Calculated properties

* clean NiSi(010) (Pnma setting, b the shortest axis), surface Ni atom (bonded to H and 4 Si, and to B of the adsorbate; 0.3 Å above the adsorbate-free surface's top heavy atom; one of 2 alike) beside intact adsorbed B2H6, adsorbed at a surface density of 0.89 × 10¹⁴ per cm²: r2SCAN on r2SCAN+rVV10 geometries (remark: the thin slab distorts; the surface is metastable, as it has a lower form; at best metastable, as a reacted form is lower; a bond of the surface opens) ground-state Bader charge of Ni -0.30 e, final-state partial charge on Ni from Bader analysis, including the charge of the core hole 0.05 e, range (max − min) of Ni 2p3/2 shifts over like atoms in the initial-state approximation 0.20 eV